Simulation summary

crystal & symmetry & system & method & remark & result \\
\hline
Ge3N4 & P63/m & β-Si3N4-type structure, in tension along [0001], other stresses relaxed & RPBE & - & σ$_{true}$ at 15% tensile strain 29.5 GPa; σ$_{true}$ at 17.5% tensile strain 30.7 GPa; σ$_{true}$ at 20% tensile strain 31.1 GPa; σ$_{true}$ at 22.5% tensile strain 31.1 GPa; σ$_{true}$ at 25% tensile strain 30.9 GPa; σ$_{true}$ at 27.5% tensile strain 28.2 GPa \\
NbAl$_{3}$ & I4/mmm & D022 structure, [001] tensile loading, all other stress components relaxed to zero & GGA-PBEsol & - & σ$_{true}$ at 15% tensile strain 27.4 GPa \\
CdTe & F$\bar{4}$3m & under uniaxial tension along [210], all other stress components relaxed & r²SCAN & - & σ$_{true}$ at 1% tensile strain 0.32 GPa; σ$_{true}$ at 2.5% tensile strain 0.81 GPa; σ$_{true}$ at 5% tensile strain 1.66 GPa; σ$_{true}$ at 7.5% tensile strain 2.48 GPa; σ$_{true}$ at 10% tensile strain 3.27 GPa; σ$_{true}$ at 12.5% tensile strain 3.98 GPa \\
Cu & Fm$\bar{3}$m & ordered alloy with Mo substituting for 1 of 16 Cu atoms, neutral Im-3m Cu$_{15}$Mo cell, [110] uniaxial tensile loading, all other stresses relaxed to zero & r²SCAN & run without spin, though a magnetic state lies lower at the highest stress & σ$_{true}$ at 1% tensile strain 1.30 GPa; σ$_{true}$ at 2.5% tensile strain 2.89 GPa; σ$_{true}$ at 5% tensile strain 4.38 GPa; σ$_{true}$ at 6.2% tensile strain 4.66 GPa; σ$_{true}$ at 6.9% tensile strain 4.70 GPa; σ$_{true}$ at 7.5% tensile strain 4.67 GPa \\
Ru & P6$_{3}$/mmc & ordered alloy with In substituting for 1 of 16 Ru atoms, Ru$_{15}$In (P$\bar{6}$m2), uncharged cell, stretched in the [0001] direction with all other strains free to relax & GGA-PBEsol & - & σ$_{true}$ at 15% tensile strain 32.6 GPa; σ$_{true}$ at 17.5% tensile strain 31.4 GPa \\
InAs & F-43m & under a constant hydrostatic tension of 2 GPa, in tension along [100], other stresses relaxed, stress and strain counted from the hydrostatic state & GGA-PBEsol & - & σ$_{true}$ at 30% tensile strain 12.3 GPa; σ$_{true}$ at 32.5% tensile strain 12.3 GPa; σ$_{true}$ at 35% tensile strain 12.0 GPa \\
Al3Sc & Pm-3m & L12 structure, under a constant hydrostatic tension of 2 GPa, in tension along [100], other stresses relaxed, stress and strain counted from the hydrostatic state & GGA-PBEsol & past the first instability in r2SCAN & σ$_{true}$ at 12.5% tensile strain 12.8 GPa; σ$_{true}$ at 15% tensile strain 13.5 GPa; σ$_{true}$ at 17.5% tensile strain 14.3 GPa; σ$_{true}$ at 20% tensile strain 15.1 GPa; σ$_{true}$ at 22.5% tensile strain 15.8 GPa; σ$_{true}$ at 25% tensile strain 16.2 GPa \\
ZnO & P63mc & wurtzite structure, in uniaxial strain normal to (10-10), lateral lattice held & RPBE & - & σ$_{true}$ at 1.2% tensile strain 2.04 GPa; σ$_{true}$ at 3% tensile strain 5.11 GPa; σ$_{true}$ at 6% tensile strain 9.81 GPa; σ$_{true}$ at 9% tensile strain 13.9 GPa; σ$_{true}$ at 12% tensile strain 17.0 GPa; σ$_{true}$ at 13.5% tensile strain 17.8 GPa \\
CaO & Fm$\bar{3}$m & under uniaxial tension along [110], all other stress components relaxed & r²SCAN & past the first instability in r2SCAN & σ$_{true}$ at 32.5% tensile strain 25.1 GPa; σ$_{true}$ at 35% tensile strain 24.8 GPa; σ$_{true}$ at 37.5% tensile strain 24.3 GPa \\
W & Im-3m & ordered alloy with Cd on 1 of 16 W sites, neutral W15Cd cell of symmetry Pm-3m, in tension along [100], other stresses relaxed & RPBE & - & σ$_{true}$ at 15% tensile strain 20.0 GPa; σ$_{true}$ at 16.4% tensile strain 20.0 GPa; σ$_{true}$ at 17.5% tensile strain 20.0 GPa; σ$_{true}$ at 18.1% tensile strain 19.9 GPa; σ$_{true}$ at 18.8% tensile strain 19.2 GPa; σ$_{true}$ at 20% tensile strain 16.7 GPa \\
Ge & Fd$\bar{3}$m & ordered alloy with Bi substituting for 1 of 16 Ge atoms, Ge$_{15}$Bi (F$\bar{4}$3m), uncharged cell, stretched in the [111] direction with all other strains free to relax & GGA-PBEsol & - & σ$_{true}$ at 1% tensile strain 0.72 GPa; σ$_{true}$ at 2.5% tensile strain 1.99 GPa; σ$_{true}$ at 5% tensile strain 4.33 GPa; σ$_{true}$ at 7.5% tensile strain 6.38 GPa; σ$_{true}$ at 10% tensile strain 8.23 GPa; σ$_{true}$ at 12.5% tensile strain 9.56 GPa \\
Pt & Fm-3m & in tension along [100], other stresses relaxed & RPBE & sensitive to the electronic smearing; past the first instability in r2SCAN & σ$_{true}$ at 37.5% tensile strain 24.3 GPa \\
Os & P6$_{3}$/mmc & under uniaxial tension along [2$\bar{1}$$\bar{1}$0], all other stress components relaxed & r²SCAN & - & σ$_{true}$ at 1% tensile strain 6.50 GPa; σ$_{true}$ at 2.5% tensile strain 15.0 GPa; σ$_{true}$ at 5% tensile strain 26.3 GPa; σ$_{true}$ at 7.5% tensile strain 34.5 GPa; σ$_{true}$ at 10% tensile strain 39.3 GPa; σ$_{true}$ at 12.5% tensile strain 40.5 GPa \\
Y2O3 & Ia-3 & bixbyite-type structure, in tension along [110], other stresses relaxed & GGA-PBEsol & - & σ$_{true}$ at 1% tensile strain 1.73 GPa; σ$_{true}$ at 2.5% tensile strain 4.19 GPa; σ$_{true}$ at 5% tensile strain 8.00 GPa; σ$_{true}$ at 7.5% tensile strain 11.4 GPa; σ$_{true}$ at 10% tensile strain 14.4 GPa; σ$_{true}$ at 12.5% tensile strain 16.8 GPa \\
RhAl & Pm$\bar{3}$m & under uniaxial tension along [110], all other stress components relaxed & RPBE & past the first instability in r2SCAN & σ$_{true}$ at 25% tensile strain 28.3 GPa; σ$_{true}$ at 27.5% tensile strain 27.9 GPa; σ$_{true}$ at 30% tensile strain 27.2 GPa \\
MgAl$_{2}$O$_{4}$ & Fd$\bar{3}$m & spinel structure, tensile strain along [111], other stress components free to relax & RPBE & - & σ$_{true}$ at 15% tensile strain 36.6 GPa; σ$_{true}$ at 17.5% tensile strain 37.3 GPa; σ$_{true}$ at 20% tensile strain 37.0 GPa; σ$_{true}$ at 22.5% tensile strain 36.7 GPa; σ$_{true}$ at 25% tensile strain 36.3 GPa \\
BaF$_{2}$ & Fm$\bar{3}$m & cubic fluorite phase, [100] tensile loading, zero lateral and shear stresses & r²SCAN & past the first instability in r2SCAN & σ$_{true}$ at 47.5% tensile strain 29.5 GPa; σ$_{true}$ at 50% tensile strain 29.7 GPa; σ$_{true}$ at 52.5% tensile strain 29.7 GPa; σ$_{true}$ at 55% tensile strain 29.4 GPa; σ$_{true}$ at 57.5% tensile strain 29.0 GPa \\
NbN & Fm$\bar{3}$m & under uniaxial tension along [221], all other stress components relaxed & RPBE & in r2SCAN the structure is unstable, or nearly so, even before it's strained & σ$_{true}$ at 10.6% tensile strain 13.1 GPa; σ$_{true}$ at 11.2% tensile strain 13.5 GPa; σ$_{true}$ at 12.5% tensile strain 15.8 GPa \\
TiN & Fm$\bar{3}$m & ordered alloy with Nb substituting for 1 of 8 Ti atoms, neutral Ti7NbN8 cell of symmetry Fm-3m, in tension along [100], other stresses relaxed & r²SCAN & - & σ$_{true}$ at 1% tensile strain 5.34 GPa; σ$_{true}$ at 2.5% tensile strain 12.4 GPa; σ$_{true}$ at 5% tensile strain 21.6 GPa; σ$_{true}$ at 7.5% tensile strain 28.3 GPa; σ$_{true}$ at 10% tensile strain 32.2 GPa; σ$_{true}$ at 12.5% tensile strain 33.8 GPa \\
ZnS & F$\bar{4}$3m & under uniaxial tension along [100], all other stress components relaxed & GGA-PBEsol & - & σ$_{true}$ at 30% tensile strain 23.2 GPa \\
AlN & P6$_{3}$mc & ordered alloy with Si substituting for 1 of 8 N atoms, WZ structure, P3m1 Al$_{8}$N$_{7}$Si cell, charge state q = 0, tension ∥ [0001], other σ$_{ij}$ = 0 & GGA-PBEsol & may be of another magnetic state & σ$_{true}$ at 10.9% tensile strain 24.8 GPa \\
TaSi2 & P6222 & C40 structure, in tension along [0001], other stresses relaxed & GGA-PBEsol & - & σ$_{true}$ at 15% tensile strain 35.7 GPa \\
NbSi$_{2}$ & P6$_{2}$22 & C40 structure, uniaxial tension along [2$\bar{1}$$\bar{1}$0], all other stress components relaxed & r²SCAN & - & σ$_{true}$ at 1% tensile strain 3.32 GPa; σ$_{true}$ at 2.5% tensile strain 7.89 GPa; σ$_{true}$ at 5% tensile strain 14.5 GPa; σ$_{true}$ at 7.5% tensile strain 19.7 GPa; σ$_{true}$ at 10% tensile strain 23.7 GPa; σ$_{true}$ at 12.5% tensile strain 26.5 GPa \\
Mo & Im$\bar{3}$m & ordered alloy with P substituting for 1 of 16 Mo atoms, uncharged Mo$_{15}$P ordered cell, symmetry Pm-3m, pulled along [100] under uniaxial stress & r²SCAN & - & σ$_{true}$ at 15% tensile strain 24.1 GPa \\